Computed values

ZnCdHg3S2Te3 [Pm] | r2SCAN | average bond length from Cd to its 4 closest atoms 2.695 Å | average bond length from Zn to its 4 closest atoms 2.520 Å
CuCdGaS3 [Cm] | HSE06 | average bond length from Cd to its 4 closest atoms 2.520 Å
monoclinic Mg3Zn2CdSe3Te3 [Cm, monoclinic] | PBEsol | average bond length from Cd to its 4 closest atoms 2.745 Å | average bond length from Zn to its 4 closest atoms 2.573 Å
monoclinic Cd5S2Se3 [Cm, monoclinic] | r2SCAN | average bond length from Cd to its 4 closest atoms 2.614 Å
monoclinic ZnCdHg6Te8 [Pm, monoclinic] | r2SCAN | average bond length from Cd to its 4 closest atoms 2.829 Å | average bond length from Zn to its 4 closest atoms 2.669 Å
monoclinic MgCd3SeTe3 [Pm, monoclinic] | r2SCAN | average bond length from Cd to its 4 closest atoms 2.795 Å | average bond length from Mg to its 4 closest atoms 2.748 Å
monoclinic CdHg4S2Se3 [Cm, monoclinic] | r2SCAN | average bond length from Cd to its 4 closest atoms 2.588 Å | average bond length from Hg to its 4 closest atoms 2.645 Å
AgCd2GaTe4 [Pm] | PBEsol | average bond length from Cd to its 4 closest atoms 2.816 Å
monoclinic ZnCd3Hg4Te8 [Cm, monoclinic] | PBEsol | average bond length from Cd to its 4 closest atoms 2.817 Å | average bond length from Zn to its 4 closest atoms 2.682 Å
monoclinic Mg3Cd2BeS3Te3 [Cm, monoclinic] | r2SCAN | average bond length from Cd to its 4 closest atoms 2.633 Å | average bond length from Mg to its 4 closest atoms 2.667 Å
monoclinic ZnCdGe2P2As2 [C2, monoclinic] | PBEsol | average bond length from Cd to its 4 closest atoms 2.550 Å | average bond length from Zn to its 4 closest atoms 2.414 Å
monoclinic Cs2BaCd2S4 [C2/m, monoclinic] | HSE06 | average bond length from Cd to its 4 closest atoms 2.600 Å
triclinic Ag6Cd2HgSn3S6Se6 [P1, triclinic] | HSE06 | average bond length from Cd to its 4 closest atoms 2.622 Å
monoclinic Zn2CdHg2Se2Te3 [Cm, monoclinic] | HSE06 | average bond length from Cd to its 4 closest atoms 2.779 Å | average bond length from Zn to its 4 closest atoms 2.620 Å
triclinic Zn3Cd3B2P2O14 [P1, triclinic] | r2SCAN | average bond length from Cd to its 4 closest atoms 2.253 Å
monoclinic Cd5HgS5Se [Pm, monoclinic] | r2SCAN | average bond length from Cd to its 4 closest atoms 2.565 Å | average bond length from Hg to its 4 closest atoms 2.599 Å
monoclinic Mg3CdZnS3Se2 [Cm, monoclinic] | HSE06 | average bond length from Cd to its 4 closest atoms 2.570 Å | average bond length from Mg to its 4 closest atoms 2.507 Å
monoclinic ZnCd2Hg4STe6 [Cm, monoclinic] | HSE06 | average bond length from Cd to its 4 closest atoms 2.783 Å | average bond length from Zn to its 4 closest atoms 2.679 Å
monoclinic Mg2Cd2SeTe3 [Pm, monoclinic] | r2SCAN | average bond length from Cd to its 4 closest atoms 2.795 Å
orthorhombic La3Zn2CdGa9 [F222, orthorhombic] | r2SCAN | average bond length from Cd to its 4 closest atoms 2.688 Å
monoclinic Mg3CdHgSeTe4 [Cm, monoclinic] | HSE06 | average bond length from Cd to its 4 closest atoms 2.830 Å | average bond length from Mg to its 4 closest atoms 2.758 Å
Rb2Na2MgCd3Bi4 [Fmm2] | r2SCAN | average bond length from Cd to its 4 closest atoms 3.043 Å
monoclinic Mg2ZnCdS4 [Cm, monoclinic] | HSE06 | average bond length from Cd to its 4 closest atoms 2.534 Å | average bond length from Zn to its 4 closest atoms 2.373 Å